DFT-r2SCAN predicts that the Co5FeNi2 (100) surface (space group I4/mmm) (film thickness 3.5 Å) has an E_vac − EF of 4.48 eV. DFT-PBEsol predicts that the O2Sc4Sn3Y2 (101) surface (space group I4/mmm) (film thickness 4.3 Å) has a D(E) averaged from about 0.2 eV below to about 0.2 eV above EF of 1.010 states/eV per atom. SOGGA gives a neutral Ca vacancy (site 2 of 2) in CaF2 (space group P-62m) (27-atom cell, F-rich) (remark: doubtful: the cells may differ in a second way, such as a distortion that only some of them made, so their differences needn't come from the stated change) an E_form of 0.87 eV. PET-MAD-S 1.6 (machine-learned potential) predicts that ordered Cs0.5Rb0.5Hg (space group P-1) has an average volume per atom of 43.7 Å^3/atom. MACE-MPA-0 (machine-learned potential) gives zinc at the aluminum position (ZnAl) (next to 5 Al, 8 Cu and 1 Zr) in Al5Cu7Zr (space group Cm) (substituted fraction x = 1/10) a ΔE_sub of 0.45 eV. PBEsol+SOC predicts that a neutral Al vacancy in ZrGaAl2 (space group I4/mmm) (36-atom cell) has a D(E) averaged from about 0.4 eV below to about 0.4 eV above EF of 0.409 states/eV per atom. DFT-PBEsol gives BiFeO4 (space group I4_1md) an incompressibility of 111 GPa. rev-vdW-DF2 predicts that the (100) surface of Zr4Ru (space group I4/m) (11.7 Å film) has a D(E) averaged from about 0.2 eV below to about 0.2 eV above EF of 1.229 states/eV per atom. DFT-r2SCAN predicts that lithium at the gallium position (LiGa) (site 2 of 2) in Ag12Ga3Sn (space group P4/mmm) (substituted fraction x = 1/6) (remark: doubtful: the k-mesh, or the interpolation on it, may be too coarse) has an a-axis lattice constant of 4.125 Å and a c lattice constant of 16.34 Å. DFT-HSE06 predicts that the (100) surface of MgTl2Cl4 (space group C2/m) (11.6 Å film) has a CBM depth below vacuum of 2.68 eV. DFT-PBEsol predicts that a neutral nickel monovacancy (VNi) (10-fold site) in AlAsNi5 (space group P4/mmm) (28 atoms per supercell, pure elements as reference) has an E_form of 1.26 eV. DFT-PBEsol predicts that Ir2CoAl (space group P3m1) has a calculated band gap of 0.00 eV.